DFT results

We ran HSE06 on Sc2SiSe in R-3m and found that its average volume per atom is 20.6 Å^3/atom.

We ran MACE-MPA-0 (machine-learned potential) on Zr4ZnSnC2 in P-6m2 and found that its modulus of rigidity (Hill average) is 67.63 GPa, its E_Hill is 170.6 GPa, its single-crystal elastic constant C11 is 240.7 GPa, its single-crystal elastic constant C12 is 97.14 GPa, its single-crystal elastic constant C13 is 61.81 GPa and its single-crystal elastic constant C33 is 173.0 GPa.

When La2ZnSi in Pmc21 is calculated with PBEsol (remark: doubtful), the electron-phonon coupling constant λ is 0.980 and the average distance an electron travels between collisions at 300 K is 1.230 nm.

When SnPdLuLi in F-43m, #216 is calculated with PBEsol, the minimum optical phonon frequency ω_min at the Γ point (imaginary modes negative) is 136.4 1/cm and the double refraction (ne − no) is 0.000.